Calculated properties

formula; space group; method; result
BeHI; Cmc21; r2SCAN+rVV10; "quadrupole coupling size (H) 0.107 MHz; highest NQR line (H) 0.088 MHz; field gradient Vzz (I) -35.6 ×10²¹ V/m²; field gradient's asymmetry (I) 0.74; quadrupole coupling size (I) 592 MHz; highest NQR line (I) 163 MHz"
Cs2SrTe2O6; R-3m; r2SCAN; "quadrupole coupling size (O) 6.41 MHz; highest NQR line (O) 1.91 MHz"
LiKSeCl6; P312; r2SCAN+rVV10; "quadrupole coupling size (Li) 0.012 MHz; highest NQR line (Li) 0.006 MHz; field gradient Vzz (Se) -0.031 ×10²¹ V/m²; field gradient's asymmetry (Se) 0.00; field gradient Vzz (Cl) 21.7 ×10²¹ V/m²; field gradient's asymmetry (Cl) 0.13"
Li2BeB2O5; C2/c; r2SCAN; "quadrupole coupling size (Be) 0.119 MHz; highest NQR line (Be) 0.067 MHz; field gradient Vzz (B) 2.71 ×10²¹ V/m²; field gradient's asymmetry (B) 0.45; quadrupole coupling size (B) 2.66 MHz; highest NQR line (B) 1.37 MHz"
SrBiBF10; P21/c; r2SCAN; "quadrupole coupling size (Bi) 109 MHz; highest NQR line (Bi) 18.2 MHz; field gradient Vzz (B) -0.088 ×10²¹ V/m²; field gradient's asymmetry (B) 0.96; quadrupole coupling size (B) 0.087 MHz; highest NQR line (B) 0.050 MHz"
Pd8Ga2Bi intermetallic; C2/m; r2SCAN; "quadrupole coupling size (Bi) 316 MHz; highest NQR line (Bi) 52.3 MHz"
SrPdGa intermetallic; P21/c; r2SCAN; "quadrupole coupling size (Pd) 117 MHz; highest NQR line (Pd) 31.7 MHz; field gradient Vzz (Ga) -6.17 ×10²¹ V/m²; field gradient's asymmetry (Ga) 0.91; quadrupole coupling size (Ga) 25.5 MHz; highest NQR line (Ga) 14.4 MHz"
BaSrPdSi; R3m; r2SCAN+rVV10; "quadrupole coupling size (Sr) 0.680 MHz; highest NQR line (Sr) 0.113 MHz; field gradient Vzz (Pd) 11.3 ×10²¹ V/m²; field gradient's asymmetry (Pd) 0.00; quadrupole coupling size (Pd) 180 MHz; highest NQR line (Pd) 54.0 MHz"
CaScIn intermetallic; Pnma; r2SCAN; "quadrupole coupling size (Sc) 6.41 MHz; highest NQR line (Sc) 1.28 MHz; field gradient Vzz (In) -3.97 ×10²¹ V/m²; field gradient's asymmetry (In) 0.58; quadrupole coupling size (In) 74.1 MHz; highest NQR line (In) 12.0 MHz"
SrMnC2O6; R-3; r2SCAN+U; "quadrupole coupling size (Mn) 4.38 MHz; highest NQR line (Mn) 1.32 MHz; field gradient Vzz (C) 2.99 ×10²¹ V/m²; field gradient's asymmetry (C) 0.00; field gradient Vzz (O) 12.3 ×10²¹ V/m²; field gradient's asymmetry (O) 0.97"
magnesium aluminum sulfide (Mg2Al2S5); P-3m1; r2SCAN+rVV10; "quadrupole coupling size (Al) 9.13 MHz; highest NQR line (Al) 2.74 MHz"
La6ZnGe; I4/mmm; r2SCAN; "quadrupole coupling size (Ge) 6.39 MHz; highest NQR line (Ge) 1.07 MHz"
AlInPd2Ni2Hf2; P-4m2; r2SCAN; "quadrupole coupling size (Pd) 22.2 MHz; highest NQR line (Pd) 6.62 MHz; field gradient Vzz (In) 0.00 ×10²¹ V/m²; field gradient Vzz (Al) 0.23 ×10²¹ V/m²; field gradient's asymmetry (Al) 0.00; quadrupole coupling size (Al) 0.832 MHz"
ScAl2Sn intermetallic; I4/mmm; r2SCAN; "quadrupole coupling size (Al) 0.712 MHz; highest NQR line (Al) 0.214 MHz; field gradient Vzz (Sn) 23.7 ×10²¹ V/m²; field gradient's asymmetry (Sn) 0.00"
MnFe6Co intermetallic; R-3m; r2SCAN; "quadrupole coupling size (Co) 1.56 MHz; highest NQR line (Co) 0.335 MHz"
sodium lithium technetium oxide (Na2Li2TcO4); C2/m; r2SCAN; "quadrupole coupling size (Li) 0.118 MHz; highest NQR line (Li) 0.059 MHz; field gradient Vzz (Tc) -11.8 ×10²¹ V/m²; field gradient's asymmetry (Tc) 0.29; quadrupole coupling size (Tc) 36.9 MHz; highest NQR line (Tc) 6.11 MHz"